| compound | symmetry | theory | lowest ω_opt(Γ) (< 0 if imaginary) [cm⁻¹] |
|---|---|---|---|
| orthorhombic Fe5Co6Ga | Immm | DFT-PBEsol | 115.7 |